| Crystal | Symmetry | Functional | Result |
|---|---|---|---|
| Cs2SrSnI6 | Fm-3m | r²SCAN+rVV10 | formation enthalpy -1.43 eV atom⁻¹ |
| TlSmS2 | R-3m | vdW-DF-cx | volume per atom 26.4 Å³/atom |
| ZnBeS2 | R3m | r2SCAN | formation enthalpy -1.05 eV atom⁻¹ |
| TaReGe | Pnma, orthorhombic | PBE | crystal density 14.96 g/cm³; formation energy with respect to competing phases 187 meV per atom; cohesive energy per atom 6.66 eV atom⁻¹; electronic density of states at the Fermi level N(E$_F$) 0.25 per eV per atom |